Simulation summary

r²SCAN on HSE06 geometries predicts that a silicon atom occupying an indium lattice site next to a molybdenum atom occupying an indium lattice site in bixbyite In₂O₃ (Ia-3) (charge +2, spin 1, on the In site with 6 O at a mean 2.19 Å and the In site with 6 O at a mean 2.19 Å, about C1 symmetry, nucleus: In with 6 O at 2.12 to 2.33 Å, 3.4 Å from the atom with the most spin) (remark: rough, as it's sensitive to the k-mesh; the isotropic part lacks core polarization) has a ¹¹⁵In isotropic hyperfine constant of 48.8 MHz and an axial hyperfine parameter b for indium-115 (with A∥ = a + 2b) of 0.91 MHz.